[PBEsol] FeRhCoGa (space group F-43m) (remark: without LO-TO splitting): highest phonon wavenumber at q = 0 (without LO–TO splitting) = 242 cm-1